DFT results

Mg2IrGa6 (P-3m1) was studied in DFT (r2SCAN), where its computed band gap with spin-orbit coupling equals 0.00 eV.
Ba2PtRhO6 (C2/m) was studied in DFT (r2SCAN), where its computed band gap with spin-orbit coupling equals 0.00 eV.
Pt2VGe (Pmma) was studied in DFT (r2SCAN), where its computed band gap with spin-orbit coupling equals 0.00 eV.
Within DFT (r2SCAN), Y3MnIr8 (R3m) is found to have a computed band gap with spin-orbit coupling of 0.00 eV.
Within DFT (r2SCAN), Ni4Sn3Sb (Pmm2) is found to have a computed band gap with spin-orbit coupling of 0.00 eV.
WRu3 (P63/mmc) was studied in DFT (r2SCAN), where its computed band gap with spin-orbit coupling equals 0.00 eV.
Within DFT (r2SCAN), Zr2Au (C2/m) is found to have a computed band gap with spin-orbit coupling of 0.00 eV.
Sc3AuZn (Cmcm) was studied in DFT (r2SCAN), where its computed band gap with spin-orbit coupling equals 0.00 eV.
Within r2SCAN+rVV10, CsNiPaTe3 (P21/m) is found to have a computed band gap with spin-orbit coupling of 0.00 eV.
Sc4HfP5 (Immm) was studied in DFT (r2SCAN), where its computed band gap with spin-orbit coupling equals 0.00 eV.
Within hybrid DFT (HSE06), TlSe-type InGaTe2 (I4/mcm) is found to have a computed band gap with spin-orbit coupling of 0.00 eV.
Within DFT (r2SCAN), CmBN2 (R-3c) is found to have a computed band gap with spin-orbit coupling of 2.38 eV.
BaCa3Au4 (P4/mmm) was studied in DFT (r2SCAN), where its computed band gap with spin-orbit coupling equals 0.00 eV.
Cu2SbAs (Amm2) was studied in hybrid DFT (HSE06), where its computed band gap with spin-orbit coupling equals 0.00 eV.
PdPtSn4 (P4/mmm) was studied in DFT (r2SCAN), where its computed band gap with spin-orbit coupling equals 0.00 eV.
Within DFT (r2SCAN), La2Sc2CSb2 (I4/mmm) is found to have a computed band gap with spin-orbit coupling of 0.00 eV.
LiPuRuRh (F-43m) was studied in DFT (r2SCAN), where its computed band gap with spin-orbit coupling equals 0.00 eV.
Within DFT (r2SCAN), Hf2MnPt9 (P4/mmm) is found to have a computed band gap with spin-orbit coupling of 0.00 eV.
antiperovskite Fe3SnC was studied in DFT (r2SCAN), where its computed band gap with spin-orbit coupling equals 0.00 eV.
Sc2Pt3AuSi4 (P-4m2) was studied in DFT (r2SCAN), where its computed band gap with spin-orbit coupling equals 0.00 eV.
Ba2Pd3InSn4 (P-4m2) was studied in DFT (r2SCAN), where its computed band gap with spin-orbit coupling equals 0.00 eV.
Within DFT (r2SCAN), Ca2Pt4Si3As (P-4m2) is found to have a computed band gap with spin-orbit coupling of 0.00 eV.
Within DFT (r2SCAN), Ni4Pt7Al (P-1) is found to have a computed band gap with spin-orbit coupling of 0.00 eV.
Y2PdSb2 (P63mc) was studied in hybrid DFT (HSE06), where its computed band gap with spin-orbit coupling equals 0.00 eV.
Rb5Cd2Tl11 (Amm2) was studied in DFT (r2SCAN), where its computed band gap with spin-orbit coupling equals 0.00 eV.
Within DFT (r2SCAN), Sc5HfRu6 (Immm) is found to have a computed band gap with spin-orbit coupling of 0.00 eV.
Within r2SCAN+rVV10, Ba2PdPaS5 (Cmc21) is found to have a computed band gap with spin-orbit coupling of 0.00 eV.
FeTaSe3 (Cmc21) was studied in r2SCAN+rVV10, where its computed band gap with spin-orbit coupling equals 0.00 eV.
Pd4Bi (Imma) was studied in DFT (r2SCAN), where its computed band gap with spin-orbit coupling equals 0.00 eV.
Within hybrid DFT (HSE06), La2NiPt3As4 (P-4m2) is found to have a computed band gap with spin-orbit coupling of 0.00 eV.
Ag2InSnSe4 (Pmn21) was studied in r2SCAN+rVV10, where its computed band gap with spin-orbit coupling equals 0.00 eV.
CaPd2Sb2 (I4/mmm) was studied in hybrid DFT (HSE06), where its computed band gap with spin-orbit coupling equals 0.00 eV.